AgGa$_5$Bi (space group P4/mmm); r2SCAN meta-GGA (remark: elastically unstable); ρ 7.61 g/cc
D03 Ni$_3$Sb; r2SCAN meta-GGA (remark: elastically unstable); ρ 9.81 g/cc
Ca$_6$BiSb$_3$ (space group Cmc2$_1$); r2SCAN+rVV10; ρ 3.78 g/cc
Ba$_2$CuAu$_3$Sb$_4$ (space group P-4m2); r2SCAN+rVV10; ρ 9.14 g/cc
BaY$_2$PdSe$_4$ (space group Cmcm); r2SCAN+rVV10; ρ 5.96 g/cc
Sr3ZnCoO6 (space group C2/c); r2SCAN+U; ρ 5.66 g/cc
Rb (space group I4$_1$/amd); r2SCAN meta-GGA; ρ 1.46 g/cc; vs expt.: Rb (bc cubic, Im-3m): density 1.53 g/cm³ (293 K)
Bi$_3$RhO$_7$ (space group C222$_1$); r2SCAN meta-GGA; ρ 9.23 g/cc